Computed values

Within r2SCAN meta-GGA, In2AuAgTh2 [#186] is found to have a volume of 26.6 Å³ per atom.
Pd2HfLiSb2 [#122] was studied in DFT (PBE), where its volume equals 21.1 Å³ per atom.
Within r2SCAN+U, ZrCoBr6 [#4] is found to have a volume of 35.6 Å³ per atom.
Mn2O(PO4) [C2/c] was studied in r2SCAN+U, where its volume equals 11.4 Å³ per atom.
Within r2SCAN+U, spinel cadmium manganite is found to have a volume of 12.0 Å³ per atom.
ScMn2SbO6 [#146] was studied in r2SCAN meta-GGA, where its volume equals 11.5 Å³ per atom.
Within r2SCAN+rVV10, CuAcCl4 [#174] is found to have a density of 4.64 g/cm³, an energy above competing phases of 49 meV/atom and a cohesive energy of 4.34 eV/atom.
Within r2SCAN+rVV10, manganese dioxide (MnO2) [#166] is found to have a density of 4.64 g/cm³, an energy above competing phases of 89 meV/atom and a cohesive energy of 5.04 eV/atom. Experiment gives MnO2 (phase not stated) a cohesive energy of 1299.1 kJ/mol (298.15 K, atomisation enthalpy at 298 K). Experiment gives MnO2 (pyrolusite, P42/mnm) a density of 5.06 g/cm³ (from specific gravity).